Calculated properties

With AMSET (r²SCAN's bands fitted to HSE06's, with spin-orbit coupling), we obtain for trirutile ZnSb<sub>2</sub>O<sub>6</sub> a share of polar phonons in the pure crystal's scattering of electrons at 300 K of 95 %, a ratio of the best axis's peak power factor with electrons at 300 K by AMSET to the worst axis's at that doping of 1.2, a peak power factor with electrons at 300 K by AMSET along the best axis of 4.1 μW/(cm K²), a conductivity with 10¹⁹ electrons per cm³ at 300 K by AMSET of 254 S/cm and a mobility with 10¹⁹ electrons per cm³ at 300 K by AMSET of 159 cm²/(V s).
With AMSET without the carriers' screening of phonons (r²SCAN's bands fitted to HSE06's, with spin-orbit coupling), we obtain for Cd<sub>2</sub>Sn<sub>2</sub>SbP<sub>3</sub> (space group C2) a share of polar phonons in the pure crystal's scattering of electrons at 300 K of 95 %, a ratio of the best axis's peak power factor with electrons at 300 K by AMSET to the worst axis's at that doping of 1.2, a peak power factor with electrons at 300 K by AMSET along the best axis of 9.0 μW/(cm K²), a conductivity with 10¹⁹ electrons per cm³ at 300 K by AMSET of 1521 S/cm and a mobility with 10¹⁹ electrons per cm³ at 300 K by AMSET of 949 cm²/(V s).